Calculations on the (102) surface of Rh2SiSb (P2_1/m) with PBEsol yield a work function of 4.7 eV.
Calculations on Cu2BeSiTeSe3 (Pc) with HSEsol yield an atomic volume of 21 A^3/atom.
With HSE06 with spin-orbit coupling where it matters, over all directions, we obtain for rosiaite-type strontium metaantimonate an electron band mass of 0.42 m0.
Calculations on Cu12Ga3Al (Im-3m) with r2SCAN yield an E_form of -0.1 eV atom⁻¹.
Calculations on orthorhombic BiSbSe3 (Pnma) with r2SCAN+D4 yield an E_form of -0.4 eV atom⁻¹.
With r2SCAN, we obtain for the (011) surface of Nb8O (Fmmm) a work function of 3.7 eV.
Calculations on PbHfS3 (Pnma) with HSE06 yield a calculated band-gap energy of 1.7 eV.
Calculations on Pb11In6SnTe12I6 (P2) with r2SCAN+rVV10 yield a ρ of 6.94 g/cc, a formation energy ΔE_cp relative to the most competing phases of 42 meV atom⁻¹ and a cohesive energy of 3.02 eV atom⁻¹.
With r2SCAN+rVV10, we obtain for Cs2TlUCl6 (P2_1/c) (remark: the magnetic order is undecided) a max. atomic moment of 2.69 μB, a magnetisation μ_0M of 0.10 T and an energy of the lowest non-ferromagnetic order relative to the ferromagnetic state of 0.0 meV per magnetic atom.
With r2SCAN, we obtain for Ba2Sc4Os2SnGe (P4/nmm) an E_form of -0.7 eV atom⁻¹.
With PBEsol, we obtain for Fe12Co9Ge2C6 (Fm-3m) a compression modulus of 286 GPa.
With r2SCAN, we obtain for MgV2O6 (magnesium metavanadate) (P-31m) a calculated minimum direct energy gap of 1.97 eV.